IrRhZnAl [F-43m], -2.4% equibiaxial strain in (110), other strain components zero
functional: optB88-vdW
density of states within about 0.2 eV of the Fermi energy: 0.247 states/eV per atom
Fermi velocity averaged over the Fermi surface: 9.192 10⁵ m/s
energy relative to the unstrained structure: 25.92 meV per atom
avg. in-plane stress (+ = tension): -13.38 GPa